* fluorinated m-ZrO$_{2}$($\bar{1}$11) with 18.0 F/nm², top Zr atom (originally bonded to 6 F; already out on the surface, 6.4 Å from its lattice site) carrying 1 NMe3, on a reconstructed surface, cell area 1.33 nm²: r2SCAN+rVV10 (remark: the surface has many rebuilt forms, and lower ones may exist; the surface is metastable, as it has a lower form) net Bader charge on the Zr atom 2.82 e, total net charge on the ligands (Bader) 0.17 e, outward shift of the Zr atom -0.13 Å, shortest bond length between the Zr atom and the surface 2.07 Å, number of bonds still linking the Zr atom to the surface 3